Simulation summary

Crystal  Space group  Case  Method  Remark  Result
TlInS2-II  -  +2.25% shear deformation between [0001] and [11-20]  PBEsol  -  mean distance to the closest neighbouring atom 2.744 Å; shortest center-to-vertex distance in the S coordination polyhedron 2.627 Å; longest S bond length in the first coordination shell 2.654 Å
PbZnSe2  P-6m2, hexagonal  fixed PbZnS2 cell  rev-vdW-DF2  -  mean distance to the closest neighbouring atom 2.526 Å; mean distance between the Se site and its first-shell neighbors 2.575 Å
TaVO5  Pm, monoclinic  fixed TaNbO5 cell  LDA  doubtful  mean distance to the closest neighbouring atom 1.858 Å
Ba2ZrTiO6  P4/mmm, tetragonal  under biaxial strain of -2.25% in the (001) plane, other dimensions fixed  PBE  -  mean distance to the closest neighbouring atom 2.167 Å; shortest center-to-vertex distance in the Zr coordination polyhedron 2.072 Å; longest Zr bond length in the first coordination shell 2.075 Å
MgCd3ZnTe5  Cm, monoclinic  under biaxial strain of +2% in the (001) plane, other dimensions fixed  r2SCAN  -  mean distance to the closest neighbouring atom 2.786 Å; shortest center-to-vertex distance in the Mg coordination polyhedron 2.822 Å; longest Mg bond length in the first coordination shell 2.836 Å
RuNiSi  F-43m  on the lattice of CoNiSi  PBEsol  -  mean distance to the closest neighbouring atom 2.291 Å; mean distance between the ruthenium site and the 4 closest atoms 2.291 Å
Mn2SbPSe6  R3, rhombohedral  under biaxial strain of +2.4% in the (0001) plane, other dimensions fixed  rVV10  -  mean distance to the closest neighbouring atom 2.475 Å; shortest center-to-vertex distance in the Se coordination polyhedron 2.317 Å; longest Se bond length in the first coordination shell 2.775 Å
Cu3Au-type MnNi3  -  +2% strain along the [111] axis, no transverse cell relaxation  PBE  -  mean distance to the closest neighbouring atom 2.521 Å; shortest center-to-vertex distance in the Mn coordination polyhedron 2.521 Å; longest Mn bond length in the first coordination shell 2.555 Å
PdCoSe2  R-3m, rhombohedral  under biaxial strain of +2.4% in the (0001) plane, other dimensions fixed  PBE  -  mean distance to the closest neighbouring atom 2.400 Å; shortest center-to-vertex distance in the Pd coordination polyhedron 2.440 Å; longest Pd bond length in the first coordination shell 2.440 Å
Tl3Ga3S2Se4  -  ultrathin sheet  PBEsol  -  mean distance to the closest neighbouring atom 2.461 Å; separation of the outermost nuclei along the surface normal 5.256 Å; length of lattice vector a 3.826 Å; cell length b 20.09 Å; mean distance between the thallium site and the 4 closest atoms 2.677 Å
ordered In0.25Al0.75Sb  R3m, rhombohedral  fixed InGa3Sb4 cell  LDA  -  mean distance to the closest neighbouring atom 2.642 Å; mean distance between the aluminum site and the 4 closest atoms 2.643 Å
LiGaS2  Pmmm, orthorhombic  fixed LiAlS2 cell  PBEsol  -  mean distance to the closest neighbouring atom 2.377 Å; mean distance between the gallium site and the 4 closest atoms 2.319 Å
HfTiTa2Nb2C6  P3m1, trigonal  +2.4% strain along the [0001] axis, no transverse cell relaxation  PBEsol  -  mean distance to the closest neighbouring atom 2.231 Å; shortest center-to-vertex distance in the Nb coordination polyhedron 2.240 Å; longest Nb bond length in the first coordination shell 2.251 Å
cubic diamond (C)  -  +5.4% shear deformation between [110] and [001]  PBEsol  -  mean distance to the closest neighbouring atom 1.506 Å; shortest center-to-vertex distance in the C coordination polyhedron 1.506 Å; longest C bond length in the first coordination shell 1.575 Å
AgCuAl2  P4mm, tetragonal  fixed AgCuIn2 cell  rev-vdW-DF2  -  mean distance to the closest neighbouring atom 2.784 Å; mean distance between the Al site and its first-shell neighbors 3.122 Å
HfZr2Ti2N5  R-3m  -2.4% biaxial strain in the (0001) plane, other dimensions held  PBEsol  -  mean distance to the closest neighbouring atom 2.151 Å; shortest center-to-vertex distance in the Hf coordination polyhedron 2.187 Å; longest Hf bond length in the first coordination shell 2.187 Å